Computed values

A neutral As atom on P's site in H-covered InP(001)-2×2 (one H on each dimer, 1.39 nm² cell) was studied in HSE06-D3(BJ)//r2SCAN+rVV10 (remark: r2SCAN+rVV10 missed its lab check), where its segregation energy from the ninth atomic layer to the top atomic layer (a covered site) (negative if favourable) equals 0.23 eV, its segregation energy from the ninth atomic layer to the top atomic layer (a threefold site next to one anion) (negative if favourable) equals -0.17 eV, its segregation energy from the ninth atomic layer to the third atomic layer (negative if favourable) equals -0.15 eV, its segregation energy from the ninth atomic layer to the fifth atomic layer (negative if favourable) equals -0.01 eV and its segregation energy from the ninth atomic layer to the seventh atomic layer (negative if favourable) equals -0.04 eV. Within HSE06-D3(BJ)//r2SCAN+rVV10, a neutral S atom on P's site in H-covered 2×2 InP(001) surface (one H on each dimer, 1.39 nm² cell) (remark: r2SCAN+rVV10 missed its lab check; includes a rearrangement of the surface) is found to have a segregation energy from the ninth atomic layer to the top atomic layer (a covered site) (negative if favourable) of -0.34 eV and a segregation energy from the ninth atomic layer to the top atomic layer (a threefold site next to one anion) (negative if favourable) of -0.54 eV.